Formula	Symmetry	System	Functional	Remark	Result
Ge(111) surface with every top-layer Ge atom singly H-terminated	-	reaction Ge-H* + AlMe3 → Ge-AlMe2* + CH4 (ligand exchange on a hydrogen-ended surface), A = 1.25 nm² per surface cell	transition-state theory on ωB97M-V//r2SCAN+rVV10 with a CCSD(T) cluster correction	not checked against measurements	log10 of the rate constant of crossing the barrier in s⁻¹ (from the adsorbed state, 300 °C) 2.3; log10 of the rate constant of crossing the barrier in s⁻¹ (from the adsorbed state, 400 °C) 3.7
wurtzite AlN	P63mc	B on Al's site next to Zr on Al's site, charge +1, C1 symmetry, local vibrational mode: the 2nd highest of 3 found about its light atoms, mostly of atoms other than the defect's B, in a phonon gap	r²SCAN	the structure may be metastable in r2SCAN; the defect has a further local mode, which wasn't calculated	share of the mode's kinetic energy (on an N 1.67 Å from the defect's B, the higher in share of 2 such) 0.20; share of the mode's kinetic energy (on an N 1.64 Å from the defect's B) 0.12; share of the mode's kinetic energy (on an N 1.71 Å from the defect's B) 0.11; share of the mode's kinetic energy (on an N 1.67 Å from the defect's B, the lower in share of 2 such) 0.07; share of the mode's kinetic energy (on the defect's B) 0.05; share of the mode's kinetic energy (on a nearby Zr) 0.02